Computed values

BaHfO<sub>6</sub>SrZr (Pmmm, no. 47), P = 2.5 GPa
functional: LDA
V/N: 13.7 Å^3/atom

Ag<sub>2</sub>HgSi (F-43m, no. 216)
functional: PET-MAD-S 1.6 (machine-learned potential)
V/N: 18.6 Å^3/atom

W3MoSe8 (P-6m2)
functional: PBE+D3(BJ)
V/N: 19.8 Å^3/atom

Li2SnN2 (P-3m1)
functional: PBE
V/N: 10.3 Å^3/atom